DFT results

a-InGaZnO4 cooled at a rate of 270 × 10¹² K/s, O atom (bonded to 2 In and 1 Zn; 2.87 Å from the defect) at an O vacancy holding one H (charge +1; as H on metal; the missing O was bonded to 1 In, 1 Ga and 2 Zn; nearest metals Ga at 1.9 Å, Zn at 2.4 Å, Zn at 2.5 Å, In at 2.8 Å and Ga at 3.3 Å) | LAK on r²SCAN geometries (remark: such values missed their lab check; a learned potential made the glass) | ¹⁷O quadrupole coupling C_Q (eQV_zz/h) 3.92 MHz